First-principles data

formula	space group	theory	remark	formation energy [eV/atom]
NbMoGe4	C2/m	r2SCAN-L	doubtful: it includes the strain energy of another functional's geometry	-0.1